Simulation summary

Task: estimate the GGA-PBEsol result for La2DyAg in I4/mmm.
Answer: enthalpy of formation -0.12 eV atom⁻¹

Q: What does rev-vdW-DF2 give for HfW2O8 in P-3m1?
A: The enthalpy of formation is -2.63 eV atom⁻¹.

Q: What does r²SCAN give for NiNa2Mn2O6 in R3 (remark: doubtful: it includes the strain energy of another functional's geometry)?
A: The enthalpy of formation is -1.93 eV atom⁻¹.

Task: estimate the HSE result for YCuPbS3 in P21/m.
Answer: enthalpy of formation -1.27 eV atom⁻¹

Task: estimate the HSE result for W3Se2Te4 in P-6m2 (remark: doubtful: it includes the strain energy of another functional's geometry).
Answer: enthalpy of formation -0.26 eV atom⁻¹

Task: estimate the PET-OMat-S (machine-learned potential) result for TaPt5 in P-62m.
Answer: enthalpy of formation -0.49 eV atom⁻¹

Q: What does GGA-PBEsol give for Zn5SnS5Se in Pm?
A: The enthalpy of formation is -0.66 eV atom⁻¹.

Q: What does SOGGA11 give for Mo3P2 in P4/mbm?
A: The enthalpy of formation is -0.30 eV atom⁻¹.

Q: What does GGA-PBEsol give for BaSr4Y4 in I4/mmm?
A: The enthalpy of formation is 0.24 eV atom⁻¹.

As measured, Hf2Si (I4/mcm) has a formation enthalpy of -190 kJ/mol, or -0.65 eV/atom (298 K).
Task: estimate the r²SCAN result for Hf2Si in P-62m.
Answer: enthalpy of formation -0.71 eV atom⁻¹

Q: What does r²SCAN give for Ga5PAs4 in R-3m?
A: The enthalpy of formation is -0.04 eV atom⁻¹.

Task: estimate the r2SCAN-L result for Sr2ZnO2I2 in C2/m (remark: doubtful: it includes the strain energy of another functional's geometry).
Answer: enthalpy of formation -2.19 eV atom⁻¹

Task: estimate the SCAN result for MgScCuZn in P-43m (remark: doubtful: it includes the strain energy of another functional's geometry).
Answer: enthalpy of formation -0.28 eV atom⁻¹

Q: What does SevenNet-0 (machine-learned potential) give for Pd4NiCuSn2 in Pmmm?
A: The enthalpy of formation is -0.38 eV atom⁻¹.

Q: What does HSE give for Sc2SiS in R-3m (remark: doubtful: it includes the strain energy of another functional's geometry)?
A: The enthalpy of formation is -1.39 eV atom⁻¹.

Q: What does HSE give for CsTiS2 in R3m?
A: The enthalpy of formation is -1.48 eV atom⁻¹.